{"formula": "hydroxylated α-Al2O3(0001), with 5.1 terminal OH and 5.1 bridging OH per nm²", "case": "reacted NH3 (turned into NH4 (with H from the slab, with no bond to the surface)), coverage 0.73 per nm²", "xc": "r2SCAN on r2SCAN+rVV10 geometries", "remark": "other products may be lower", "E_vac(with adsorbate) − E_vac(without adsorbate) [eV]": -0.84}
{"formula": "fluorinated (001) surface of monoclinic HfO₂ with a bridging F coverage of 7.6 nm⁻²", "case": "intact adsorbed NH3, adsorbate coverage of 0.95 per nm²", "xc": "r2SCAN on r2SCAN+rVV10 geometries", "remark": "one of several forms of this termination; the surface is metastable, as it has a lower form", "E_vac(with adsorbate) − E_vac(without adsorbate) [eV]": -0.82}
{"formula": "clean (1̄11)-oriented monoclinic ZrO₂ surface", "case": "intact adsorbed PH3, adsorbate coverage of 0.75 per nm²", "xc": "r2SCAN on r2SCAN+rVV10 geometries", "E_vac(with adsorbate) − E_vac(without adsorbate) [eV]": -0.45}
{"formula": "bare AlN(101̄0) surface", "case": "intact adsorbed octafluorocyclobutane, adsorbate coverage of 1.08 per nm²", "xc": "r2SCAN on r2SCAN+rVV10 geometries", "E_vac(with adsorbate) − E_vac(without adsorbate) [eV]": -0.45}
{"formula": "α-cristobalite SiO₂ (101) with silanol number α_OH = 4.9 nm⁻² (single silanols)", "case": "intact adsorbed B(OEt)3, adsorbate coverage of 0.61 per nm²", "xc": "r2SCAN on r2SCAN+rVV10 geometries", "E_vac(with adsorbate) − E_vac(without adsorbate) [eV]": -0.74}
{"formula": "bare h-La₂O₃(0001)", "case": "intact adsorbed MoO2Cl2, adsorbate coverage of 0.83 per nm²", "xc": "r2SCAN on r2SCAN+rVV10 geometries", "E_vac(with adsorbate) − E_vac(without adsorbate) [eV]": 1.26}